Computed values

crystal & space group & case & method & remark & result \\
\hline
ZrTaRu & - & (110)-cut slab, ca. 11 Å thick, outermost ruthenium exchanged for rhodium & DFT (r2SCAN) & - & density of states within about 0.2 eV of the Fermi level 0.762 states/eV per atom \\
ZrTiV2Si8 & P1, #1 & neutral Vac_V (10-fold site), supercell size: 36 atoms & DFT (r2SCAN) & - & mean outward shift of the defect site's first shell of neighbours -0.084 Å; largest shift of a host atom 0.160 Å \\
Sc5S7 & C2/m, #12 & Se_S (site 4 of 4), 1 of 21 replaced & r2SCAN+D3(BJ)-ATM & - & substitution energy 0.65 eV \\
CsRbTe & P4/nmm & Se substituting for Te, 1 in 8 & DFT (PBEsol) & - & calculated widest gap near the Fermi level 1.855 eV; calculated gap between filled and empty levels 1.855 eV \\
WMo6 & I4/mmm, #139 & - & hybrid DFT (HSE06) & - & density of states within about 0.4 eV of the Fermi level 0.435 states/eV per atom \\
La2AgGa2 & P4/mbm & - & hybrid DFT (HSE06) & doubtful: it includes the strain energy of another functional's geometry & formation energy -0.54 eV/atom \\
ZrTiSe4 & P2/m, #10 & Rh_Zr, 1 of 4 replaced & PET-OMat-S (machine-learned potential) & doubtful: it includes the strain energy of another functional's geometry & substitution energy 3.05 eV \\
CdO & P63/mmc & (0001) surface, 11.8 Å film & HSE12 & doubtful: this k-mesh is coarse for a metal & ionization potential 6.12 eV \\